| compound | symmetry | case | theory | remark | result |
|---|---|---|---|---|---|
| Si0.5Ge0.5(100)-(2×1), one H on each dimer atom, with 3.3 H nm⁻² subsequently substituted by Br | - | removal of one surface atom as SiBr(g), cell area 1.23 nm² | RPBE//r²SCAN+rVV10 | not checked against measurements; an upper bound; one random arrangement of the alloy | removal energy (at the easiest site found, with any ligands taken from the surface) 4.49 eV |
| amorphous mixed oxide of indium, gallium and zinc in the atomic proportions 1:3:2 | - | O atom (bonded to 1 Ga and 2 Zn; 2.91 Å from the defect) at an O vacancy (charge +2; the missing O was bonded to 1 In and 3 Ga; nearest metals Ga at 2.2 Å, In at 2.3 Å, Ga at 2.5 Å, Ga at 2.6 Å and Ga at 3.0 Å) | DFT (r2SCAN) | not checked against measurements; a learned potential made the glass; without the cell's charged background, about 0.2 eV higher per unit of positive charge; with the core hole its sign may differ | initial-state O 1s binding-energy shift (relative to its element's mean in the defect-free film) -0.23 eV; initial-state O 1s binding-energy shift (relative to the same atom without the defect) -0.09 eV |
| SiH3(NiPr2) adsorbed on α-quartz SiO2(0001) with 9.7 geminal silanols per nm² | - | coverage 0.70 per nm², intact | HSE06-D3//r²SCAN+rVV10 | the same calculation in r2SCAN+rVV10 missed its lab check | adsorption energy (negative if bound) -0.66 eV |
| O segregated to the coincidence interface between Ru(0001) and TiN(001) | - | area per solute 1.01 nm², supercell with 16:11 surface cells, rotation angle 4.3°, in-plane strains in TiN of 3.1% and -0.2% | DFT (r2SCAN) | not checked against measurements; an idealized interface, with no sites tried inside the TiN | free-surface segregation energy from an interstitial site in bulk Ru (negative if bound) (solute on the Ru fracture surface) -4.34 eV |
| dissociation of adsorbed RhCl2 into adsorbed RhCl and Cl on Rh(211) | - | - | rev-vdW-DF2 | - | Rh-Cl distance in the transition state (breaking bond) 3.14 Å; magnitude of the transition state's imaginary frequency (rigid slab) 59 cm-1; net Bader charge on the adsorbate in the transition state -0.65 e; zero-point correction to the forward barrier -0.01 eV |
| alpha-aluminum(III) oxide | R-3c | Si atom occupying an Al lattice site (SiAl), charge -1, atom: O with 1 Si at 1.72 Å and 3 Al at 1.94 to 2.06 Å, 1.7 Å from the defect | PBEsol ΔSCF on r²SCAN geometries | such values missed their lab check | core-level O 1s binding-energy shift (relative to the perfect crystal) 0.19 eV |
| reaction TaF(OH)(g) → Ta(OH)(g) + F(g) | - | - | r²SCAN-D4//ωB97X-D3(BJ) | not checked against measurements; a ground state's spin is unsure | bond dissociation energy at 0 K 7.08 eV |
| indium gallium zinc oxide | P2/m | vacancy–W complex (VGa–WIn), Ga and Zn ordered in rows, charge +1, spin 1/2, on the In site with 6 O at a mean 2.19 Å, about C1 symmetry, nucleus: O with 2 Ga at 1.88 to 1.91 Å and 1 Zn at 2.00 Å, 2.59 Å from the atom with the most spin | DD-PBE0 on HSE06 geometries | not fully relaxed | isotropic ¹⁷O hyperfine coupling a -7.11 MHz; axial ¹⁷O hyperfine coupling b (A∥ = a + 2b) -6.80 MHz; quadrupole coupling eQVzz/h of ¹⁷O 4.98 MHz; net spin on the atom (in its Voronoi cell) 0.035 electrons |
| isolated neutral K–Lu atom pair | - | lowest-energy electronic solution found, head-on encounter, energy as ECM | scalar-relativistic MP2 | not checked against measurements | distance of closest approach (at 1 eV) 2.773 Å; distance of closest approach (at 3 eV) 2.215 Å; distance of closest approach (at 10 eV) 1.737 Å; distance of closest approach (at 30 eV) 1.404 Å; distance of closest approach (at 100 eV) 1.077 Å; distance of closest approach (at 300 eV) 0.830 Å |
| aluminium | Fm-3m | free-standing (111) slab, 0.69 nm thick,, 3 ML, T = 300 K, I ∥ [10-1], atomic-sphere projection | DFT (r2SCAN) | - | share of the ballistic conductance (layer 1 from the top) 34.8 %; share of the ballistic conductance (layer 2 from the top) 30.5 % |
| gas-phase reaction As(NMe2) → As + NMe2 | - | - | a collision-limit estimate on CCSD(T)//PBE0-D3(BJ) | not checked against measurements; a ground state's spin is unsure | log10 of an upper bound on the high-pressure rate constant in s⁻¹ (200 °C) -5.5; log10 of an upper bound on the high-pressure rate constant in s⁻¹ (300 °C) -1.6; log10 of an upper bound on the high-pressure rate constant in s⁻¹ (400 °C) 1.2 |
| N vacancy near the interface of pseudomorphic Al0.25Ga0.75N on GaN(0001) | - | 4.1 Å into the Al0.25Ga0.75N from interface 2, the N face, (000-1), of GaN against Al0.25Ga0.75N, at a site bonded to 1 Al + 3 Ga | hybrid DFT (HSE06) | one site in one model; this method missed its lab check | transition level above valence band of Al0.25Ga0.75N (+1/0) 3.34 eV; transition level below conduction band of Al0.25Ga0.75N (+1/0) 0.38 eV |
| bare Cu(111) surface | - | P atom (bonded to 4 Cu of the surface) of reacted PCl3 (split into P (on Cu) and 3 × Cl (on Cu)), adsorbate coverage of 1.14 per nm² | r²SCAN on r²SCAN+rVV10 geometries | other products may be lower | Bader charge of P (ground state) -0.27 e; Bader charge of P (with the core hole, counting its charge) -0.59 e; adsorbate's gain of Bader electrons with the core hole (which overstates the charge transfer) 1.32 |
| SiH2F* dissociation to SiH2* and F* on Mo/Si-terminated t-MoSi2(110) | - | - | harmonic transition-state theory on optB88-vdW//rev-vdW-DF2 | the same calculation in rev-vdW-DF2 missed its lab check on barriers | log10 of the forward rate constant in s⁻¹ (200 °C) 5.1; log10 of the forward rate constant in s⁻¹ (300 °C) 6.5; log10 of the forward rate constant in s⁻¹ (400 °C) 7.6; log10 of the backward rate constant in s⁻¹ (300 °C, per site at unit coverages) 7.5 |
| aqueous oxidation of the Si-As bond of Si(OH)3-AsH2 (a cluster model of arsenic-doped silicon) by peracetic acid | - | 3 additional explicit water molecules, 1 M etchant, stepwise oxidation | ωB97M-V/SMD//B3LYP-D4 | this method missed its lab check | Gibbs energy of the product complex relative to the separated reactants (25 °C) -387.9 kJ/mol |
| pre-reaction complex of the gas-phase protolysis ZnCl2 + N2H4 → Zn(NH2NH)Cl + HCl | - | in the singlet electronic state | ωB97X-D3(BJ) | - | Zn-Cl distance (bond that the reaction breaks) 2.15 Å; Zn-Cl Mayer bond order (bond that the reaction breaks) 0.96; H-N distance (bond that the reaction breaks) 1.02 Å; H-N Mayer bond order (bond that the reaction breaks) 0.97; Zn-N distance (bond that the reaction forms) 2.12 Å; Zn-N Mayer bond order (bond that the reaction forms) 0.45 |
| polar orthorhombic (Pca21) ZrO2 with Ba on 3.12% of the cation sites and compensating vacancies on 1.56% of the O sites | - | (001) film at +2% biaxial strain, one quasi-random Zr31BaO63 cell | r²SCAN+rVV10 | - | effective coordination number of Ba 7.0; mean bond length of Ba 2.618 Å; effective coordination number of Zr 6.4; mean bond length of Zr 2.152 Å; effective coordination number of O 3.2; mean bond length of O 2.153 Å |
| Ru(0001) slab carrying a complete H adlayer in the fcc hollows | - | reaction SiMe3(NMe2) → C5H14NSi* + H* (by C-H scission; SiMe3(NMe2) = (dimethylamino)trimethylsilane), 1.01 nm² surface unit cell, gas-phase pressure of 10 Pa | transition-state theory on rev-vdW-DF2//r²SCAN+rVV10 | this method missed its lab check on sticking probabilities; a structure isn't fully relaxed; another reaction may be faster; the saddle may be that of another motion | Arrhenius activation energy of the reaction from the adsorbed state (250 °C) 1.24 eV; log10 of the rate constant of the reaction from the adsorbed state in s⁻¹ (250 °C) 0.1; log10 of the reverse rate constant in s⁻¹ (250 °C) 10.2; log10 of the reaction probability per collision (250 °C) -11.9 |
| wurtzite Al0.67Sc0.33N with Zn on 8.33% of the cation sites and O on 8.33% of the anion sites | - | stress-free, one quasi-random Al28Sc16Zn4N44O4 cell, single domain | DFT (r2SCAN) | the same calculation in r2SCAN+rVV10 missed its lab check | piezoelectric constant d33 28.6 pm/V; piezoelectric constant d31 -9.7 pm/V; piezoelectric constant d15 -2.1 pm/V; piezoelectric constant d33,f of a clamped film (along c) 15.53 pm/V |
| gaseous ZrF3Cl⁻ | - | doublet, anion of: chlorotrifluorozirconium | ωB97X-D3(BJ) | - | Zr-F distance (center to ligand) 1.975 Å; Zr-Cl distance 2.476 Å; smallest Cl-Zr-F angle 96 degrees; largest Cl-Zr-F angle 144 degrees; smallest F-Zr-F angle 96 degrees; largest F-Zr-F angle 142 degrees |
| amorphous oxide of In and Zn in the atomic ratio 1:2 | - | Zn atom (neighbours O at 1.91, 1.93 and 2.05 Å; nearest metal Zn at 2.93 Å; 1.86 Å from the defect) at an O vacancy (charge +1; the missing O was bonded to 1 In and 2 Zn; nearest metals Zn at 1.9 Å, Zn at 1.9 Å, In at 2.1 Å, Zn at 3.3 Å and Zn at 3.4 Å) | LAK on r²SCAN geometries | a learned potential made the glass; this form is never the stable one in HSE06 | net s spin on the atom (in its PAW sphere) 0.023 electrons; net p spin on the atom (in its PAW sphere) 0.038 electrons; net d spin on the atom (in its PAW sphere) 0.012 electrons |
| gaseous FeI | - | name: iron monoiodide | ωB97M-V//ωB97X-D3(BJ) | not checked against measurements; a ground state's spin is unsure | vertical ionization energy 7.62 eV; adiabatic ionization energy 7.52 eV; adiabatic electron affinity 1.91 eV |
| complex formation step NH3 + [Ga(NH3)(H2O)5]³⁺ ⇌ [Ga(NH3)2(H2O)4]³⁺ + H2O in aqueous medium | - | - | DLPNO-CCSD(T)/CBS//B3LYP-D4 plus ωB97M-V/SMD solvation with no outer waters | the same calculation in ωB97M-V/SMD missed its lab check; the method's mean absolute error on like measurements is 9.5 log units | log10 of the binding constant at 25 °C 7.8 |
| atomic Ni adsorbed on Ni/Si-terminated NiSi(111) precovered with 13.0 Si per nm² | - | A = 1.16 nm² | RPBE//rev-vdW-DF2 | the same calculation in rev-vdW-DF2 missed its lab check on clean surfaces | formation energy (against Ni(s)) -0.45 eV; change in adsorption energy from the clean surface (positive if weaker) 0.14 eV |
| N-terminated rock-salt TiN(111) barrier layer of 11 atomic planes between bcc Mo(110) leads | - | bottom layer first, 10, 9 and 10 surface cells matched in that order, strain at most 0.9%, close-packed rows parallel | r²SCAN + Landauer transport | this method missed its lab check on sharp joins of pure metals; an idealized interface | specific resistance 2.21 fΩ m²; mean electron reflection probability 71.6 %; Landauer conductance per area 0.3244 ×10¹⁵ S/m² |
| loss of one H from SiHOC(CH3)(CHC(CH3)(O))* to form SiOC(CH3)(CHC(CH3)(O))* and H* on iridium (211) | - | - | RPBE//rev-vdW-DF2 | - | activation barrier from the adsorbed reactant 0.91 eV |
| EI fragmentation GeH2(GeH3) + e⁻ → [GeH3]⁺ + GeH2 + 2e⁻ (gas phase) | - | - | ωB97M-V//ωB97X-D3(BJ) | not checked against measurements | thermochemical threshold energy at 0 K 9.70 eV |
| Ce(C2O4)(H2O)6⁺ (aq) | - | dodecahedral, doublet, ligand bound by 2 carboxyl O; ligand, in any protonation state: oxalate | B3LYP-D4/C-PCM with no outer waters | - | O-H bond length of the most positive H 0.971 Å; zero-point energy 435.9 kJ/mol; coordination number of Ce 8 |
| F on O's site in amorphous In-Ga-Zn oxide (In:Ga:Zn = 3:1:2) | - | at an O site originally bonded to Ga at 1.80 Å, In at 2.07 Å, In at 2.24 Å, Fermi level at the conduction band minimum, against ½F2 and ½O2 | DFT (r2SCAN) | a learned potential made the glass; not checked against measurements; one site in one model | formation energy (charge +1) -1.38 eV |
| amorphous mixed oxide of indium, gallium and zinc in the atomic proportions 4:1:1 | - | O atom (bonded to 3 In and 1 Zn; 3.91 Å from the defect) at interstitial H (charge -1; as a hydroxyl; nearest metals Zn at 2.5 Å, In at 2.8 Å, In at 2.8 Å, Ga at 3.0 Å and Ga at 3.1 Å) | DFT (r2SCAN) | not checked against measurements; a learned potential made the glass; it may ionize in a larger cell; metals trap two of the electrons, and in HSE06 such forms are almost never as stable as charge +1; without the cell's charged background, about 0.2 eV higher per unit of positive charge; with the core hole its sign may differ | initial-state O 1s binding-energy shift (relative to its element's mean in the defect-free film) 0.28 eV; initial-state O 1s binding-energy shift (relative to the same atom without the defect) 0.13 eV |
| a free-standing (111) film of 5 cation layers cut from rhombohedral (R3) HfO2 | - | indexed on a 5.1 × 5.1 × 5.1 Å cell, 1×2 cell, with 1 × (O²⁻ added on the positive face and O²⁻ taken off on the negative face) per 88 Å² cell, faces named by its polarization as cut | r²SCAN+rVV10 | not checked against measurements | energy of the crystal that it was cut from relative to the bulk monoclinic (P21/c) phase 189.1 meV per cation |
| first intermediate in the aqueous cleavage of the Si-N bond of SiF3-N(SiH3)2 (a cluster model of silicon nitride) by water (helped by H2PO4⁻) | - | 3 further explicit waters, etchant at 1 mol/L, associative path; at this point: adduct | B3LYP-D4/C-PCM | - | Si-N distance (bond to the leaving group) 1.733 Å; Si-O distance (new bond) 1.681 Å; angle between the new bond and the bond to the leaving group 124 degrees |